## Ba₃OTe₂ in P-3m1
MACE-MPA-0 (machine-learned potential) results
E_f: -1.91 eV atom⁻¹

## Sc2SbSe in R-3m
HSE06 hybrid DFT results
E_f: -1.44 eV atom⁻¹